Crystal & Case & Functional & Remark & Result \\
\hline
bare Ge(001)-2×1 surface & reaction SbH3(g) → SbH2* + H* (dissociative adsorption) at the two atoms of one dimer (bare Ge and bare Ge), 2.56 nm² cell & r²SCAN+rVV10 & this method missed its lab check on barriers; a barrierless path may exist & activation energy from the adsorbed state 0.61 eV; TS energy vs. separated reactants -0.22 eV; energy barrier of the reverse step 1.76 eV \\
α-cristobalite SiO2(101) with 4.9 single silanols per nm² & reaction O-SbCl2* + H2O + H2O → O-SbCl(OH)* + HCl + H2O (co-reactant's ligand exchange; following O-H* + SbCl3 → O-SbCl2* + HCl; the grafted Sb is bonded to one O of the surface), 1.63 nm² cell & ωB97M-V//r²SCAN+rVV10 with a CCSD(T) cluster correction & r2SCAN+rVV10 missed its lab check on barriers; the saddle may be that of another motion & activation energy from the adsorbed state 0.84 eV; TS energy vs. separated reactants -0.30 eV; reverse barrier from an intermediate 0.48 eV; energetic span δE, max(Ej − Ei) with state j after state i, desorption included 1.68 eV \\